Computed values

* rhombohedral LaAlO3, Ni interstitial defect (Ni_i): r2SCAN with HSE06 band edges (remark: a lower state may be missing; a further charge may be stable) lowest stable defect charge state 0.00 e
* aqueous cleavage of the Si-C bond of SiF3-CH2SiH3 (a cluster model of SiC or SiCO) by F⁻ with NH4⁺, extra explicit H2O: 3, etchant: 1 mol/L, preassociated, mechanism: associative, path: alternative to lowest found: LC-ωPBE-D3(BJ)/SMD//B3LYP-D4 (remark: this method missed its lab check; rough, as a constrained structure stands in for a saddle) Gibbs free energy barrier at 25 °C (largest rise from the reactants or any preceding minimum) 130.6 kJ mol⁻¹
* (111) face of bare platinum, ordered monolayer of the phosphonic acid C11H25O4P (R-PO(OH)2 → RPO3H* + ½ H2, R = 11-hydroxyundecyl), 1-molecule cell, 3.75 molecules/nm²: optB88-vdW on rev-vdW-DF2 geometries (remark: not checked against measurements; noisy by about 0.05 eV) work function of the bare surface 6.00 eV
* sapphire (Al2O3), complex of an O vacancy defect and an O vacancy defect (Vac_O–Vac_O), net spin moment: 1 μB for charge +1, 0 μB for charge 0: r2SCAN meta-GGA (remark: such barriers missed their lab check, and real ones can be far lower) classical electron capture barrier at charge +1 from the configuration coordinate diagram 1.42 eV, Marcus-theory energy barrier to electron capture, initial charge +1 1.26 eV, classical barrier for hole capture at charge state 0 (configuration-coordinate diagram) 1.27 eV, Marcus hole-capture barrier, q = 0 1.26 eV